Computed values

Task: estimate the DFT-LDA result for ordered PbSe₀.₁₂₅S₀.₃₇₅Te₀.₅ [No. 139] (remark: doubtful: it includes the strain energy of another functional's geometry).
Answer: mixing enthalpy with respect to P4/mmm Pb₂SeTe and P4/mmm Pb₂STe -0.671 meV/atom